With r2SCAN meta-GGA, we obtain for a La(Sr) center in Sr4BiP2 (I-42d, tetragonal) (sublattice concentration 1/16) a density of states within about 0.4 eV of the Fermi level of 0.674 states/eV per atom.
Calculations on the (001) surface plane of NbGa (I41/amd, tetragonal) (9.8 Å thick film) with r2SCAN meta-GGA yield a density of states within about 0.2 eV of the Fermi level of 0.347 states/eV per atom.
Calculations on FeCoPt4Ni2 (I4/mmm) with EAM (force field) yield a lowest optical phonon at the zone centre (negative if imaginary) of 78.80 cm⁻¹.
Calculations on a Fe(Co) center (site 1 of 5) in Ru3Ir2Co5 (P3m1, trigonal) (6.67% Fe doping) with optPBE-vdW yield a density of states within about 0.4 eV of the Fermi level of 1.147 states/eV per atom, a spin polarisation near the Fermi level of -8.88 %, a net spin moment of the cell of 22.81 μB and a largest spin moment on one atom of 2.525 μB.